r2SCAN50 predicts that Sn substituting for Ga (4-fold site) in Ga4VO8 (C2/m) (1 in 8) (remark: doubtful) has a calculated widest band gap in the vicinity of the Fermi level of 5.595 eV.